crystal & symmetry & case & method & remark & total magnetic moment per atom [μ_B/atom] \\
\hline
PbFe4As10O22 & P-1 & - & r²SCAN+rVV10 & not the ground state & 0.54 \\
CdZnCu₄O₈ & #216 & - & HSE & - & 0.57 \\
CoMo₁₅ & #221 & +1.5% strain applied along the [111] axis & DFT-LDA & - & 0.09 \\
Li2MnCl4 & I-42m & +2.4% biaxial strain in the (001) plane & WC & - & 0.71 \\
Eu₂H₃F & #164 & - & WC & - & 2.33 \\
Ca2MnO3 & Immm & +3.6% uniaxial strain along [010] & DFT-LDA & - & 0.00 \\
Mo₂CuZnO₈ & #2 & - & r²SCAN & - & 0.08 \\
Ca3FeNb2O9 & P-3m1 & - & AM05 & - & 0.27 \\